DFT results

DFT-HSE06 run on BaRhPdSb2 (P4/nmm) finished: theoretical bandgap energy = 0.00 eV
SG4 run on tetragonal Ag2Pd9Sc (P4/mmm), gold substitutional on silver, 1 in 8 finished: density of states within about 0.4 eV of the Fermi energy = 0.910 states/eV per atom
DFT-HSE06 run on Sr2H3B5O11 (C2), neutral B vacancy (site 3 of 3), 42-atom cell finished: theoretical widest DOS gap near the Fermi level EF = 3.591 eV, theoretical gap between the highest occupied and lowest unoccupied levels = 2.718 eV, total magnetic moment per cell = 1 μ_B, maximum atom-resolved spin moment = 0.628 μ_B
vdW-DF2 run on rhombohedral NiBa3O4 (R-3c), lutetium substitutional on barium, 1 in 12 finished: theoretical widest DOS gap near the Fermi level EF = 0.638 eV, theoretical gap between the highest occupied and lowest unoccupied levels = 0.032 eV
PET-OMAD-S (machine-learned potential) run on tetragonal Ga4PdSc5 (P4/mmm) finished: lowest Γ-point phonon frequency excluding acoustic modes (imaginary reported as negative) = 66.45 cm^-1
AM05 run on Mo4GaSe8 (I-4m2) (remark: doubtful: the cell's symmetry or starting geometry may have kept it from a lower structure) finished: density of states within about 0.4 eV of the Fermi energy = 0.558 states/eV per atom, near-EF spin polarization = -8.04 %
MACE-MPA-0 (machine-learned potential) run on InMnF3 (C2/m) (remark: not the ground state; without LO-TO splitting) finished: ω_max(Γ) = 376 cm^-1
r2SCAN+SOC run on cubic Ru2GeSi (Fm-3m), (110) slab, 4.2 Å film finished: surface formation energy = 1.63 J/m2
DFT-r2SCAN run on Mn4PdNi5 (Pmmm) (remark: doubtful: it relaxed to a cell whose proportions differ from the given one's by over 8%) finished: enthalpy of formation = -0.24 eV atom⁻¹
DFT-PBEsol run on Fr2GeAs2 (Ibam) finished: me* = 0.14 mₑ
DFT-HSE06 run on Sc5In2Al (I4/mmm), (100) surface, 6.7 Å film finished: density of states within about 0.2 eV of the Fermi energy = 0.862 states/eV per atom
DFT-PBEsol run on rhombohedral Cs3TeO3F3 (R3), chlorine substitutional on fluorine, 1 in 9 finished: substitution energy E_sub = 1.95 eV
PET-OMAD-S (machine-learned potential) run on monoclinic Sn3Au3Ca (P2_1/m) (remark: doubtful: it relaxed to a cell whose proportions differ from the given one's by over 8%) finished: enthalpy of formation = -0.39 eV atom⁻¹
DFT-HSE06 run on tetragonal InZnSr4 (P4/mmm), (110) slab, 5.6 Å film finished: WF = 2.62 eV
r2SCAN+D4 run on orthorhombic Cd2OS (Pnma), neutral vacant cadmium site (4-fold site), 32-atom cell finished: theoretical gap between the highest occupied and lowest unoccupied levels = 0.000 eV
MACE-MPA-0 (machine-learned potential) run on NaPbIrH6 (F-43m) finished: incompressibility = 51 GPa
DFT-r2SCAN run on rhombohedral Rh3Zr2Si (R-3m), neutral rhodium-on-silicon antisite, 24-atom cell, from the pure elements finished: formation enthalpy = 1.75 eV
DFT-r2SCAN run on SrNiSiN (P4/nmm), O substituting for N, 1 in 8 finished: substitution energy E_sub = -3.32 eV
DFT-PBEsol run on TiPtGe2 (Pmc21), (010) surface, 12.9 Å film finished: WF = 4.87 eV
DFT (LDA) run on orthorhombic W3Ta (Immm), (010) slab, 4.5 Å film finished: WF = 4.56 eV
DFT-HSE06 run on trigonal InSr2 (P31m), mercury substitutional on indium (6-fold site), 1 in 9 (remark: doubtful: it relaxed to a cell whose proportions differ from the given one's by over 8%) finished: density of states within about 0.4 eV of the Fermi energy = 0.753 states/eV per atom
HSEsol+SOC run on tetragonal IrSc2O6 (P4_2/mnm), (001) slab, 9.3 Å film finished: theoretical bandgap energy = 0.00 eV
AM05 run on cubic Sr4LiB3N6 (Im-3m), lanthanum substitutional on strontium, 1 in 16 finished: theoretical widest DOS gap near the Fermi level EF = 2.090 eV, theoretical gap between the highest occupied and lowest unoccupied levels = 0.000 eV
DFT-HSE06 run on Ba2Au3Cu (Fmmm), neutral Au vacancy (site 2 of 2), 36-atom cell, from the pure elements (remark: doubtful: it includes the strain energy of another functional's geometry) finished: formation enthalpy = 1.17 eV
r2SCAN+D3(BJ) run on orthorhombic AlZr4N2 (Cmcm), phosphorus substitutional on nitrogen, 25% P finished: density of states within about 0.4 eV of the Fermi energy = 0.392 states/eV per atom
DFT-HSE06 run on AgIn2SbTe2 (Cm), Zn substituting for In, 1 in 12 (remark: doubtful: it includes the strain energy of another functional's geometry) finished: substitution energy E_sub = 0.21 eV
DFT-PBEsol run on monoclinic Mn2Sr2BaSi4O14 (C2), neutral vacant silicon site (site 1 of 2), 46-atom cell, from the pure elements finished: formation enthalpy = 7.71 eV
vdW-DF-cx run on CrBO4 (I-4), neutral B interstitial, 30-atom cell finished: theoretical widest DOS gap near the Fermi level EF = 0.362 eV, theoretical gap between the highest occupied and lowest unoccupied levels = 0.072 eV
HSE12s run on Zn2Pd6B, film with its surfaces parallel to the (111) planes, about 9 Å thick (on the ordered crystal's own axes), with Pt for the outermost Pd (remark: doubtful) finished: density of states within about 0.2 eV of the Fermi energy = 0.276 states/eV per atom
DFT-r2SCAN run on Ni5Cu7 (C2/m), Ag substituting for Ni (next to 10 Cu and 2 Ni), 1 in 15 finished: unit cell dimension a = 10.64 Å, lattice parameter b = 3.556 Å, cell parameter along the c axis = 7.905 Å, avg. dopant–NN distance (12 neighbors) = 2.569 Å, atomic volume change ΔΩ/Ω0 = 1.792 %
DFT-r2SCAN run on rhombohedral InSc4Y3N8 (R3m), neutral vacant nitrogen site (site 3 of 8), 48-atom cell finished: avg. 1NN radial relaxation around the defect (+ outward, − inward) = 0.125 Å, greatest distance moved by any host atom = 0.127 Å
vdW-DF3-opt1 run on monoclinic In2ZnSr2 (C2/m), gallium substitutional on zinc, 1 in 6 finished: density of states within about 0.4 eV of the Fermi energy = 0.653 states/eV per atom